| Crystal | Symmetry | Case | Method | Remark | Result |
|---|---|---|---|---|---|
| ScZr3N4 (100) surface | Pm-3m, no. 221 | slab: large | RPBE | - | ΔE_H (RPBE) -0.11 eV |
| zinc-blende cobalt mononitride (111) surface | - | slab: large | RPBE | - | ΔE_H (RPBE) -0.82 eV; ΔE_S (RPBE) -0.33 eV; hydrogen adsorption energy minus sulfur adsorption energy calculated with the RPBE functional -0.49 eV |
| Ni5Sn | C2/m | (11-2) surface | RPBE | - | ΔE_H (RPBE) -0.59 eV |
| MoFe7As16 (101) surface | P2/m, no. 10 | slab: large | RPBE | - | ΔE_H (RPBE) 0.07 eV |
| Ni3N (trinickel nitride) | P6_322, no. 182 | (11-21) slab | RPBE | - | ΔE_H (RPBE) -0.68 eV |
| TiNi15Cu14H16 (001) surface | P4, no. 75 | - | RPBE | - | ΔE_H (RPBE) 0.21 eV |
| Pb2MgZn7Sn2O8 | P1 | (001) surface | RPBE | relaxed again to a volume 9% larger than its try's | ΔE_H (RPBE) 0.16 eV; RPBE-calculated adsorption energy E_ads for OH 0.60 eV; RPBE adsorption energy of H relative to that of OH -0.44 eV |
| Mg6Ni3CdZn2Sb3Te6 (0001) surface | P3m1, no. 156 | - | RPBE | - | ΔE_H (RPBE) -0.24 eV |